* Ta2NbMo3 (R-3m): PET-OMAD-S (machine-learned potential) formation enthalpy 0.04 eV/atom
* ordered Ge0.5Si0.5SSe (C2): DFT (r2SCAN) formation enthalpy -0.50 eV/atom
* WVZrSnS8 (P-1): DFT-PBEsol formation enthalpy -0.83 eV/atom
* Ti3ZnB4 (Pmmm): DFT-PBEsol formation enthalpy -0.90 eV/atom
* AgCu2AsSe4 (I-42m): DFT (r2SCAN) formation enthalpy -0.17 eV/atom
* ordered Mg0.2Cd0.8Se0.6S0.4 (C2): DFT (r2SCAN) formation enthalpy -0.94 eV/atom
* Sc2AlSi2 (Immm): MACE-MPA-0 (machine-learned potential) formation enthalpy -0.68 eV/atom
* Ba3Ga2O6 (I4/mmm): vdW-DF-C09 (remark: doubtful: it includes the strain energy of another functional's geometry) formation enthalpy -2.61 eV/atom
* In2Ga2AlN5 (R3m): DFT-PBEsol formation enthalpy -0.43 eV/atom
* Li2SrI4 (C2/m): PET-OMat-S (machine-learned potential) formation enthalpy -1.54 eV/atom
* Na2LaYSe4 (P2/m): DFT (r2SCAN) formation enthalpy -2.00 eV/atom
* GeZr2O6 (Cm): SevenNet-0+D3(BJ) (machine-learned potential) formation enthalpy -2.73 eV/atom